Simulation summary

* AgZn2InSe4 in I-42m, under biaxial strain of -1.5% in the (001) plane: PET-OMat-S+D3(BJ) (machine-learned potential) energy relative to the unstrained cell 1.824 meV/atom, mean in-plane stress, positive in tension -0.791 GPa
* Mn2CoGa in F-43m, +2.4% biaxial strain in (111), no Poisson relaxation: SevenNet-l3i5 (machine-learned potential) energy relative to the unstrained cell 7.759 meV/atom, mean in-plane stress, positive in tension 4.088 GPa
* Hf2GeS4Se2 in Cm, -0.5% [010] uniaxial strain: r2SCAN+D3(BJ) energy relative to the unstrained cell 0.244 meV/atom, uniaxial stress, positive in tension -0.674 GPa
* GaSb, shear strain of +6.75% between the [110] and [001] directions: BLYP energy relative to the unstrained cell 14.06 meV/atom, shear stress 1.993 GPa
* SiGe3O8 in P-4, under biaxial strain of +1.2% in the (001) plane: DFT (r2SCAN) energy relative to the unstrained cell 0.529 meV/atom, mean in-plane stress, positive in tension 0.453 GPa
* Ge2N2O in Cmc21, +0.8% biaxial strain in the (001) plane: DFT (r2SCAN) energy relative to the unstrained cell 1.176 meV/atom, mean in-plane stress, positive in tension 1.713 GPa
* MgCdSi2P4 in I-4, under biaxial strain of +2.4% in the (001) plane: DFT-LDA energy relative to the unstrained cell 6.535 meV/atom, mean in-plane stress, positive in tension 2.038 GPa
* Ge2Si in I41/amd, under biaxial strain of +2% in the (110) plane: DFT (r2SCAN) energy relative to the unstrained cell 7.825 meV/atom, mean in-plane stress, positive in tension 2.921 GPa
* LaCuS2 in P3m1, shear strain of +1.5% between the [0001] and [1-100] directions: MACE-MPA-0 (machine-learned potential) energy relative to the unstrained cell 0.309 meV/atom, shear stress 0.282 GPa
* GeC in R-3m, under biaxial strain of +3% in the (10-10) plane: WC energy relative to the unstrained cell 25.32 meV/atom, mean in-plane stress, positive in tension 10.90 GPa
* Ga2TeSe in R3m, +3% biaxial strain in the (0001) plane: optB88-vdW energy relative to the unstrained cell 12.06 meV/atom, mean in-plane stress, positive in tension 2.146 GPa
* 2H-AlP, under biaxial strain of +0.8% in the (0001) plane: AM05 energy relative to the unstrained cell 1.518 meV/atom, mean in-plane stress, positive in tension 1.473 GPa